1. Al3Co (space group #194), +2.25% axial strain in the [0001] direction: HSE06 atomic volume 13.9 Å^3/atom
2. PtSrO3 (space group #182), in the CaPtO3 lattice: HSE06 theoretical VBM–CBM gap 3.99 eV